Computed values

When tetragonal CsTlI2Br (P4/mmm, no. 123) is calculated with MACE-MPA-0 (machine-learned potential) (remark: doubtful: the cell and its end members may not have kept one structure), the alloy formation enthalpy from the Pm-3m parent compounds CsTlBr3 and CsTlI3 is 1.043 meV atom⁻¹.